Calculated properties

1. α-cristobalite SiO2(101) with a single-silanol density of 4.9 nm⁻², reaction O-H* + La(iPrCp)3 → O-La(iPrCp)2* + iPrCpH (first ligand exchange), periodic cell with a 1.63 nm² cross section: r²SCAN+rVV10 (remark: this method missed its lab check on barriers; the path ends above the lowest product, and the step's own rise may be far lower) maximum rise in energy from any state to a later one on the full reaction and desorption profile 1.39 eV
2. hydroxylated HfO2 (monoclinic) (-111), 2.3 terminal + 2.3 bridging OH/nm^2, reaction CoCp(CO)2 → Co(C5H5)(CO)* + CO (neutral ligand's displacement), 1.31 nm² slab cell: rev-vdW-DF2//r²SCAN+rVV10 (remark: not checked against measurements; a spin crossing wasn't calculated; the barrier may be largely the molecule's release from another site) maximum uphill energy along the full pathway through desorption, from any state to any later one 1.71 eV
3. outward diffusion of N at the Si-terminated C49-TiSi2(021) surface, axes a < c < b, the most weakly bound atom of an adsorbed layer of 4.9 N atoms/nm² (4 per cell), with the others left on the surface, from its most stable site up to 2.37 Å deep to that on the surface: BEEF-vdW on rescaled rev-vdW-DF2 geometries (remark: not checked against measurements; the real surface would probably be partly covered by its own adatoms) overall ΔE‡ (no ZPE correction) 0.67 eV
4. inward diffusion of C at the Al-terminated γ-TiAl(110) surface, indices of the four-atom cell, 1.5 C atoms/nm², from its most stable site up to 2.15 Å deep to that 2.15 to 5 Å deep: rev-vdW-DF2 (remark: not checked against measurements; a whole plane shifted sideways, so it may depend on the slab's size) overall ΔE‡ (no ZPE correction) 2.49 eV, zero-point vibrational energy (ZPVE) correction to the barrier height -0.04 eV, ν_0(300 °C) 1.1e+13 s⁻¹
5. (001) surface of SnF4, ligand transfer F* + Hhfac → hfac* + HF, which hands hfac to a top Sn atom (originally bonded to 6 F), lateral cell area of 1.65 nm²: HSE06-D3(BJ)//r²SCAN+rVV10 (remark: r2SCAN+rVV10 missed its lab check on barriers; a higher saddle may lie on the way; a more strongly bound state lies off this path) effective activation energy E_a,eff (largest uphill climb from any state to a later one, desorption included) 0.48 eV
6. ScF3(100) at its fivefold site, ligand transfer F* + AlCl(CH3)2 → CH3* + AlFCl(CH3), which hands CH3 to a top Sc atom (originally bonded to 5 F; already with 2 CH3 in place of as many F), 1.62 nm² cell: HSE06-D3(BJ)//r²SCAN+rVV10 (remark: r2SCAN+rVV10 missed its lab check on barriers; a lower path may exist; other bonds change too; the product has a lower form) effective activation energy E_a,eff (largest uphill climb from any state to a later one, desorption included) 3.91 eV
7. inward diffusion of O at the Rh(111) surface, the most weakly bound atom of an adsorbed layer of 14.2 O atoms/nm² (8 per cell), with the others left on the surface, from its most stable site up to 2.15 Å deep to that 2.15 to 4.3 Å deep: RPBE on rescaled rev-vdW-DF2 geometries (remark: not checked against measurements) overall ΔE‡ (no ZPE correction) 1.50 eV
8. hydroxylated α-Al2O3(0001) slab carrying 5.1 terminal OH and 5.1 bridging OH groups per square nanometre, reaction O-H* + GaMe3 → O-GaMe2* + CH4 (first ligand exchange), periodic cell with a 1.37 nm² cross section: HSE06-D3(BJ)//r²SCAN+rVV10 (remark: r2SCAN+rVV10 missed its lab check on barriers; includes a rearrangement after desorption) maximum rise in energy from any state to a later one on the full reaction and desorption profile 0.80 eV
9. hydroxylated β-Ga2O3(010) surface (5.8 terminal OH nm⁻², 5.8 bridging OH nm⁻²), reaction O-H* + SnBr4 → O-SnBr3* + HBr (first ligand exchange), 1.37 nm² slab cell: rev-vdW-DF2//r²SCAN+rVV10 (remark: r2SCAN+rVV10 missed its lab check on barriers; a higher saddle may lie on the way; a lower path may exist; the path ends above the lowest product, and the step's own rise may be far lower) maximum uphill energy along the full pathway through desorption, from any state to any later one 1.45 eV
10. fluorinated wurtzite ZnO(10-10) with 11.9 F/nm², ligand transfer F* + Sn(CH3)4 → CH3* + SnF(CH3)3, which hands CH3 to a top Zn atom (originally bonded to 4 F and 1 O), lateral cell area of 1.34 nm²: RPBE//r²SCAN+rVV10 (remark: r2SCAN+rVV10 missed its lab check on barriers; a more strongly bound state lies off this path; the surface is metastable, as it has a lower form) effective activation energy E_a,eff (largest uphill climb from any state to a later one, desorption included) 1.68 eV
11. 4H-SiC(0001), with one H on each top Si atom, etch step (*C)3Si• + F2(g) → (*C)3SiF + F(g) (the dangling bond taking F from F2), 0.98 nm² cell: RPBE//r²SCAN+rVV10 (remark: r2SCAN+rVV10 missed its lab check on barriers; no saddle was found; on the hexagonally stacked one of this polytype's two terraces; other bonds change too; semilocal DFT tends to lower or remove radicals' barriers) largest forward energy span between any two states of the reaction profile, including desorption 2.26 eV
12. inward diffusion of N at the Mo(100) surface, 1.3 N atoms/nm², from its most stable site up to 2.15 Å deep to that 2.15 to 4.3 Å deep: BEEF-vdW on rescaled rev-vdW-DF2 geometries (remark: the same calculation in rev-vdW-DF2 missed its lab check; run without spin, though it may be magnetic) overall ΔE‡ (no ZPE correction) 1.42 eV
13. OH-terminated anatase TiO2(001) with 4.7 terminal OH groups per nm², reaction O-H* + ZrCp(NMe2)3 → O-Zr(C5H5)(NMe2)2* + HNMe2 (first ligand exchange), 1.28 nm² slab cell: HSE06-D3(BJ)//r²SCAN+rVV10 (remark: r2SCAN+rVV10 missed its lab check on barriers; no saddle was found; the barrier from the intact adsorbed state is unknown) maximum uphill energy along the full pathway through desorption, from any state to any later one 0.11 eV
14. inward diffusion of hydrogen at the Si-terminated (011) face of RhSi with the MnP structure, lattice parameters ordered b < a < c, most weakly bound atom from the H adlayer of 10.1 atoms nm⁻² (8 per cell), remaining adatoms untouched on the surface, moving from its lowest-energy surface site down to its lowest-energy site at 0–2.15 Å depth: rev-vdW-DF2 (remark: not checked against measurements) overall ΔE‡ (no ZPE correction) 1.04 eV, zero-point vibrational energy (ZPVE) correction to the barrier height 0.02 eV, ν_0(300 °C) 5.7e+12 s⁻¹
15. TiN(111), with a full layer of NH in the places of the next N, reaction N-H* + WF6 → N-WF5* + HF (first ligand exchange), 0.93 nm² cell: RPBE//r²SCAN+rVV10 (remark: r2SCAN+rVV10 missed its lab check on barriers; a higher saddle may lie on the way; a lower path may exist; the path ends above the lowest product, and the step's own rise may be far lower) maximum uphill energy along the full pathway through desorption, from any state to any later one 2.31 eV
16. Ta(110) with a terrace F coverage of 3.3 nm⁻², etch step *TaF + *F → TaF2(g) (the Ta is an adatom, and takes F from the terrace), lateral cell area of 1.23 nm²: rev-vdW-DF2//r²SCAN+rVV10 (remark: not checked against measurements; a higher saddle may lie on the way; its electronic state is in doubt; the open-shell product is less sure) effective activation energy E_a,eff (largest uphill climb from any state to a later one, desorption included) 4.62 eV